Computed values

zinc orthotitanate [Pnma], H interstitial defect ($\mathrm{H_{i}}$) / the study of a defect (r2SCAN, against HSE06's band edges, with one trapped carrier's self-interaction removed) / ΔE$_{f}$ of the defect at midgap under optimal growth conditions for its formation 0.22 eV
Ga$_{3}$AlSbAs$_{3}$ [Pmm2], H interstitial defect ($\mathrm{H_{i}}$) / the study of a defect (r2SCAN, against HSE06's band edges) / ΔE$_{f}$ of the defect at midgap under optimal growth conditions for its formation 1.93 eV
Cu2MgSiTe4 [I-42m], point defect H_i / the study of a defect (r2SCAN+rVV10, against HSE06's band edges) / ΔE$_{f}$ of the defect at midgap under optimal growth conditions for its formation 1.52 eV
LaCu$_{3}$S$_{3}$ [Pnma], missing Cu atom ($\mathrm{v_{Cu}}$) / the study of a defect (r2SCAN, against HSE06's band edges) / ΔE$_{f}$ of the defect at midgap under optimal growth conditions for its formation -0.70 eV
PbSnP$_{4}$N$_{8}$ [Pc], Si on the P site ($\mathrm{Si_{P}}$) / the study of a defect (r2SCAN+rVV10, against HSE06's band edges, with one trapped carrier's self-interaction removed) / ΔE$_{f}$ of the defect at midgap under optimal growth conditions for its formation 0.70 eV
Zn$_{2}$Be$_{8}$PoTe$_{9}$ [P1], H interstitial defect ($\mathrm{H_{i}}$) / the study of a defect (r2SCAN+rVV10, against HSE06's band edges) / ΔE$_{f}$ of the defect at midgap under optimal growth conditions for its formation 1.71 eV
Ca$_{3}$Al$_{2}$Ge$_{3}$O$_{12}$ [Ia$\bar{3}$d], Ru interstitial defect ($\mathrm{Ru_{i}}$) / the study of a defect (r2SCAN, against HSE06's band edges) / ΔE$_{f}$ of the defect at midgap under optimal growth conditions for its formation 6.64 eV / formation energy of interstitial Ru at mid-gap, referenced to elemental Ru 6.64 eV
cristobalite-like germanium diselenide [I$\bar{4}$2d], As on the Se site ($\mathrm{As_{Se}}$) / the study of a defect (r2SCAN+rVV10, against HSE06's band edges) / ΔE$_{f}$ of the defect at midgap under optimal growth conditions for its formation 0.95 eV
Ag$_{2}$HgSiSeS$_{3}$ [Cm], H interstitial defect ($\mathrm{H_{i}}$) / the study of a defect (r2SCAN, against HSE06's band edges) / ΔE$_{f}$ of the defect at midgap under optimal growth conditions for its formation 1.05 eV
BiCuI$_{4}$ [P4$_{1}$22], H interstitial defect ($\mathrm{H_{i}}$) / the study of a defect (r2SCAN+rVV10, against HSE06's band edges) / ΔE$_{f}$ of the defect at midgap under optimal growth conditions for its formation 1.66 eV
KYCdTe$_{3}$ [Cmcm], Ba on the K site ($\mathrm{Ba_{K}}$) / the study of a defect (r2SCAN, against HSE06's band edges, with one trapped carrier's self-interaction removed) / ΔE$_{f}$ of the defect at midgap under optimal growth conditions for its formation 0.10 eV
monoclinic bismuth scandate, Na interstitial defect ($\mathrm{Na_{i}}$) / the study of a defect (r2SCAN, against HSE06's band edges) / ΔE$_{f}$ of the defect at midgap under optimal growth conditions for its formation 1.40 eV / formation energy of interstitial Na at mid-gap, referenced to elemental Na -0.34 eV
BaAg$_{2}$Te$_{2}$ [Pnma], H interstitial defect ($\mathrm{H_{i}}$) / the study of a defect (r2SCAN, against HSE06's band edges) / ΔE$_{f}$ of the defect at midgap under optimal growth conditions for its formation 1.79 eV
Li$_{2}$CdSiS$_{4}$ [C2], Ag on the Cd site ($\mathrm{Ag_{Cd}}$) / the study of a defect (r2SCAN, against HSE06's band edges, with one trapped carrier's self-interaction removed) / ΔE$_{f}$ of the defect at midgap under optimal growth conditions for its formation -0.65 eV
MgSb$_{2}$S$_{4}$ [Pnma], Sn on the Sb site ($\mathrm{Sn_{Sb}}$) / the study of a defect (r2SCAN, against HSE06's band edges) / ΔE$_{f}$ of the defect at midgap under optimal growth conditions for its formation 0.42 eV / E$_{peak}$ of the acceptor emission 0.82 eV
Zn$_{2}$Be$_{2}$TeSe$_{3}$ [Pc], Sb on the Se site ($\mathrm{Sb_{Se}}$) / the study of a defect (r2SCAN, against HSE06's band edges, with one trapped carrier's self-interaction removed) / ΔE$_{f}$ of the defect at midgap under optimal growth conditions for its formation 0.88 eV